MACE-MPA-0 (machine-learned potential) predicts that Pt<sub>7</sub>Ni (space group Fm-3m, #225) has a lowest optical phonon at the zone centre (negative if imaginary) of 66.93 cm⁻¹. PET-OMAD-S (machine-learned potential) predicts that Pb<sub>3</sub>Sn<sub>3</sub>Se<sub>4</sub>Te<sub>2</sub> (space group C2/m, #12) has a lowest optical phonon at the zone centre (negative if imaginary) of -69.26 cm⁻¹. DFT-PBEsol predicts that Ti<sub>3</sub>MoC<sub>4</sub> (space group I4/mmm, #139) has a lowest optical phonon at the zone centre (negative if imaginary) of 232.3 cm⁻¹. PET-OMat-S (machine-learned potential) gives Y<sub>2</sub>Mn<sub>3</sub>CoGe<sub>4</sub> (space group P-4m2, #115) a lowest optical phonon at the zone centre (negative if imaginary) of 82.41 cm⁻¹. PET-OMat-S (machine-learned potential) predicts that Sc<sub>5</sub>PdGa<sub>4</sub> (space group P4/mmm, #123) has a lowest optical phonon at the zone centre (negative if imaginary) of 62.68 cm⁻¹. MACE-MPA-0 (machine-learned potential) gives Ti<sub>6</sub>RuGa<sub>2</sub> (space group P-62m, #189) a lowest optical phonon at the zone centre (negative if imaginary) of 60.80 cm⁻¹. SevenNet-0 (machine-learned potential) predicts that Ta15Co (space group Cmmm) has a lowest optical phonon at the zone centre (negative if imaginary) of 39.25 cm⁻¹. PET-OMAD-S (machine-learned potential) gives Ge<sub>13</sub>C (space group Imm2, #44) a lowest optical phonon at the zone centre (negative if imaginary) of 50.03 cm⁻¹.